InGaZnO4 (R3m) with H on 6.25% of the O sites (3.1×10²¹ cm⁻³), crystal with Ga and Zn in separate layers, periodic array of neutral dopants, site beside 1 Ga and 3 Zn, at the undoped r2SCAN lattice, no spin-orbit coupling
functional: TASK on r²SCAN geometries
remark: the same calculation in HSE06 missed its lab check
computed change in the band gap on doping (between the host-like band edges): 0.507 eV

β-phase Ga₂O₃ (C2/m) at a doping level of 1.6×10²¹ cm⁻³ (Sn substituting for 4.17% of the Ga atoms), uncharged dopants in a regular array, each next to 6 oxygen atoms, r2SCAN lattice as before doping, mirror-only site symmetry, SOC ignored
functional: r²SCAN
remark: the same calculation in HSE06 missed its lab check
computed change in the band gap on doping (between the host-like band edges): -0.086 eV

P63mc phase of ZnO incorporating 2.6×10²¹ I atoms per cm³ in place of 6.25% of its O atoms, neutral dopants arranged periodically, fixed undoped r2SCAN cell, without spin-orbit interaction
functional: TASK on r²SCAN geometries
remark: the same calculation in HSE06 missed its lab check
computed change in the band gap on doping (between the host-like band edges): -0.309 eV

GaAs (F-43m) with Se on 3.12% of the As sites (6.9×10²⁰ cm⁻³), periodic array of neutral dopants, at the undoped r2SCAN lattice, no spin-orbit coupling
functional: LAK on r²SCAN geometries
remark: the same calculation in HSE06 missed its lab check
computed change in the band gap on doping (between the host-like band edges): -0.056 eV

3C-SiC (space group F-43m) doped with 3.0×10²¹ cm⁻³ As occupying 6.25% of the C sites, neutral dopants arranged periodically, fixed undoped r2SCAN cell, without spin-orbit interaction
functional: TASK on r²SCAN geometries
remark: the same calculation in HSE06 missed its lab check
computed change in the band gap on doping (between the host-like band edges): -0.408 eV

β-phase Ga₂O₃ (C2/m) at a doping level of 1.6×10²¹ cm⁻³ (Cl substituting for 2.78% of the O atoms), neutral dopant in a periodic supercell, site coordinated by 3 Ga (1 tetrahedral), undoped r2SCAN lattice parameters, Cs site symmetry, without SOC
functional: r²SCAN
remark: the same calculation in HSE06 missed its lab check
computed change in the band gap on doping (between the host-like band edges): -0.004 eV

F-43m InAs with [Mg_In] = 1.1×10²¹ cm⁻³ (6.25% of In sites), periodically arranged neutral impurities, cell dimensions from r2SCAN+rVV10 for the undoped crystal, no spin-orbit interaction
functional: r²SCAN
remark: the same calculation in HSE06 missed its lab check
computed change in the band gap on doping (between the host-like band edges): 0.161 eV

F-43m InP with [Ge_P] = 1.2×10²¹ cm⁻³ (6.25% of P sites), periodically arranged neutral impurities, cell dimensions from r2SCAN+rVV10 for the undoped crystal, no spin-orbit interaction
functional: LAK on r²SCAN geometries
remark: the same calculation in HSE06 missed its lab check
computed change in the band gap on doping (between the host-like band edges): -0.173 eV

β-phase Ga₂O₃ (C2/m) doped on O sites to F/(F + O) = 1.67 at.% (9.5×10²⁰ F atoms/cm³), neutral dopant in a periodic supercell, site coordinated by 3 Ga (1 tetrahedral), undoped r2SCAN lattice parameters, Cs site symmetry, without SOC
functional: LAK on r²SCAN geometries
remark: the same calculation in HSE06 missed its lab check; another form is close in energy, and other methods may prefer it
computed change in the band gap on doping (between the host-like band edges): -0.060 eV

GaAs (F-43m) at a substitutional Te doping level of 6.9×10²⁰ cm⁻³ (As-site dopant fraction x = 3.12%), neutral dopants arranged periodically, fixed undoped r2SCAN cell, without spin-orbit interaction
functional: LAK on r²SCAN geometries
remark: the same calculation in HSE06 missed its lab check
computed change in the band gap on doping (between the host-like band edges): 0.017 eV

SiGe (F-43m) at a substitutional B doping level of 7.3×10²⁰ cm⁻³ (Si-site dopant fraction x = 3.12%), neutral dopants arranged periodically in an ordered alloy, fixed undoped r2SCAN cell, without spin-orbit interaction
functional: LAK on r²SCAN geometries
remark: the same calculation in HSE06 missed its lab check
computed change in the band gap on doping (between the host-like band edges): -0.014 eV

tetragonal SnO₂ (P42/mnm) with 2.08% of the O atoms replaced by Br (1.1×10²¹ cm⁻³), periodic array of neutral dopants, at the undoped r2SCAN lattice, site symmetry m, no spin-orbit coupling
functional: r²SCAN
remark: the same calculation in HSE06 missed its lab check; another form is close in energy, and other methods may prefer it
computed change in the band gap on doping (between the host-like band edges): 0.019 eV

SiGe (F-43m) at a substitutional In doping level of 7.3×10²⁰ cm⁻³ (Ge-site dopant fraction x = 3.12%), neutral dopants arranged periodically in an ordered alloy, fixed undoped r2SCAN cell, without spin-orbit interaction
functional: r²SCAN
remark: the same calculation in HSE06 missed its lab check
computed change in the band gap on doping (between the host-like band edges): -0.104 eV

silicon (space group Fd-3m) substitutionally doped with bismuth to 2.3×10²⁰ atoms/cm³ (0.463 atomic percent), neutral dopants arranged periodically, fixed undoped r2SCAN cell, without spin-orbit interaction
functional: LAK on r²SCAN geometries
remark: the same calculation in HSE06 missed its lab check
computed change in the band gap on doping (between the host-like band edges): -0.026 eV

InP (F-43m) with Ge on 3.7% of the In sites (7.3×10²⁰ cm⁻³), periodic array of neutral dopants, at the undoped r2SCAN+rVV10 lattice, no spin-orbit coupling
functional: HSE06 on r²SCAN geometries
remark: this method missed its lab check
computed change in the band gap on doping (between the host-like band edges): -0.413 eV

P63mc phase of GaN incorporating 1.2×10²¹ Se atoms per cm³ in place of 2.78% of its N atoms, neutral dopants arranged periodically, fixed undoped r2SCAN cell, without spin-orbit interaction
functional: HSE06 on r²SCAN geometries
remark: this method missed its lab check
computed change in the band gap on doping (between the host-like band edges): -0.140 eV

4H-SiC:As (P63mc, [As] = 1.3×10²¹ cm⁻³, 2.78% of C sites), uncharged dopants in a regular array, each on a hexagonal site next to 4 silicon atoms, r2SCAN lattice as before doping, 3m symmetry at the dopant, SOC ignored
functional: LAK on r²SCAN geometries
remark: the same calculation in HSE06 missed its lab check; another form is close in energy, and other methods may prefer it
computed change in the band gap on doping (between the host-like band edges): -0.285 eV

silicon (space group Fd-3m) substitutionally doped with aluminum to 2.3×10²⁰ atoms/cm³ (0.463 atomic percent), neutral dopants arranged periodically, fixed undoped r2SCAN cell, without spin-orbit interaction
functional: TASK on r²SCAN geometries
remark: the same calculation in HSE06 missed its lab check
computed change in the band gap on doping (between the host-like band edges): -0.035 eV

silicon (space group Fd-3m) substitutionally doped with lead to 7.7×10²⁰ atoms/cm³ (1.56 atomic percent), neutral dopants arranged periodically, fixed undoped r2SCAN cell, without spin-orbit interaction
functional: r²SCAN
remark: the same calculation in HSE06 missed its lab check
computed change in the band gap on doping (between the host-like band edges): -0.072 eV

4H-SiC:Sb (P63mc, [Sb] = 1.0×10²¹ cm⁻³, 2.08% of C sites), uncharged dopants in a regular array, each on a hexagonal site next to 4 silicon atoms, r2SCAN lattice as before doping, 3m symmetry at the dopant, SOC ignored
functional: r²SCAN
remark: the same calculation in HSE06 missed its lab check; another form is close in energy, and other methods may prefer it
computed change in the band gap on doping (between the host-like band edges): -0.357 eV

F-43m GaAs with [Mg_Ga] = 1.4×10²¹ cm⁻³ (6.25% of Ga sites), neutral dopants arranged periodically, fixed undoped r2SCAN cell, without spin-orbit interaction
functional: TASK on r²SCAN geometries
remark: the same calculation in HSE06 missed its lab check
computed change in the band gap on doping (between the host-like band edges): 0.104 eV

ZnO (space group P63mc) with 1.39% Si occupancy of the Zn sites (5.9×10²⁰ Si atoms per cm³), neutral dopants arranged periodically, fixed undoped r2SCAN cell, without spin-orbit interaction
functional: r²SCAN
remark: the same calculation in HSE06 missed its lab check
computed change in the band gap on doping (between the host-like band edges): -0.053 eV

β-phase Ga₂O₃ (C2/m) at a doping level of 1.6×10²¹ cm⁻³ (La substituting for 4.17% of the Ga atoms), uncharged dopants in a regular array, each next to 6 oxygen atoms, r2SCAN lattice as before doping, mirror-only site symmetry, SOC ignored
functional: r²SCAN
remark: the same calculation in HSE06 missed its lab check; other states lie between the host-like edges
computed change in the band gap on doping (between the host-like band edges): 0.180 eV

GaN (space group P63mc) with 2.08% Si occupancy of the Ga sites (9.2×10²⁰ Si atoms per cm³), neutral dopants arranged periodically, fixed undoped r2SCAN cell, without spin-orbit interaction
functional: TASK on r²SCAN geometries
remark: the same calculation in HSE06 missed its lab check
computed change in the band gap on doping (between the host-like band edges): -0.014 eV